indium gallium oxide (amorphous, 1 In per 1 Ga), O atom (bonded to 1 In and 2 Ga; 2.65 Å from the defect) at an O vacancy holding one H (charge +1; as H on metal; the missing O was bonded to 1 In and 2 Ga; nearest metals Ga at 1.9 Å, Ga at 1.9 Å, In at 2.4 Å, In at 3.4 Å and Ga at 3.5 Å) | DFT-r2SCAN (remark: not checked against measurements; a learned potential made the glass; without the cell's charged background, about 0.2 eV higher per unit of positive charge; with the core hole its sign may differ) | initial-state O 1s core-level binding energy shift relative to the O average in the defect-free film 0.62 eV | initial-state ΔBE(O 1s) vs. the same atom without the defect 0.22 eV
the aqueous oxidation of the In-P bond of In(OH)2(H2O)-PH2 (a cluster model of InP) by H2O2, 1 further explicit water, etchant at 1 mol/L, multistep oxidation | r2SCAN-D4/SMD//B3LYP-D4 (remark: this method missed its lab check; the metal has fewer neighbors than in many solids, so may react far more easily than its film; the metal may hold too few waters; ωB97M-V's barriers on metals are below measured ones) | Gibbs energy of activation at 25 °C taken as the largest increase from the reactants or any preceding minimum 73.7 kJ mol⁻¹ | log10 of the Eyring rate constant per bond (s⁻¹) at 25 °C and 1 M etchant -0.1
clean cation-polar (A) InP(111)-2×2 surface, reaction H2S(g) → SH* + H* (dissociative adsorption; SH goes to the In atom and H to the P atom) at two bonded surface atoms (bare In and bare P), 1.80 nm² cell | transition-state theory on rev-vdW-DF2//r2SCAN+rVV10 (remark: r2SCAN+rVV10 missed its lab check on barriers) | log10 of the reaction rate per free site in s⁻¹ from the gas at 1 Torr and 400 °C 2.1 | log10 of the reaction rate per free site in s⁻¹ from the gas at 1 Torr and 550 °C 2.2 | log10 of the reaction rate per free site in s⁻¹ from the gas at 1 Torr and 700 °C 2.4 | log10 k_ads→TS (k in s⁻¹) at 400 °C 9.2 | log10 k_ads→TS (k in s⁻¹) at 550 °C 9.7 | log10 k_ads→TS (k in s⁻¹) at 700 °C 10.0
zinc-blende cadmium telluride in F-43m, no. 216, I-on-Te substitution, in the growth that favours it most, with chemical potentials relative to the elements of -1.06 eV for I and -1.03 eV for Te | r2SCAN+rVV10 with HSE06 band edges (remark: not checked against measurements) | ΔE_f(q = +1) with the Fermi energy at the VBM -0.77 eV | defect formation energy at mid-gap 0.02 eV
h-BN in P63/mmc, B on N's site, at the measured lattice, charge +1, spin 1/2, about C1 symmetry, nucleus: N with 3 B at 1.44 to 1.47 Å, 2.56 Å from the atom with the most spin | PBEsol on HSE06 geometries (remark: the state is in doubt) | isotropic hyperfine parameter A_iso of ¹⁴N 12.0 MHz | ¹⁴N anisotropic hyperfine constant b (A∥ = a + 2b) 3.50 MHz | ¹⁴N nuclear quadrupole coupling constant -0.22 MHz | local spin population from Voronoi analysis 0.057 electrons
H interstitial in an amorphous Sn-Zn mixed oxide (Sn:Zn = 1:2 by moles of metal), mean over sites, Fermi level at the conduction band minimum, against ½H2 | HSE06 (relaxed in HSE06) (remark: a learned potential made the glass; not checked against measurements; some of its traps are shallow in r2SCAN, and may ionise in a larger cell) | E_form, charge state -1 0.28 eV | energy of formation at charge -1, taking only the hydride form for charge -1 0.97 eV
B1 lead(II) sulfide, Mo-on-Pb substitution | DD-RSH-CAM (remark: this charge state isn't settled) | d_min(Mo–S), q = +1 2.54 Å | Mo dopant offset from the lattice site at q = +1 0.03 Å
ordered In0.25Al0.75P in P-43m, no. 215, interstitial Pd atom, an ordered alloy | DD-RSH-CAM (remark: a lower state may be missing; a further charge may be stable; this method missed its lab check) | most positive stable charge state 1 e | lowest charge state that is stable 0.00 e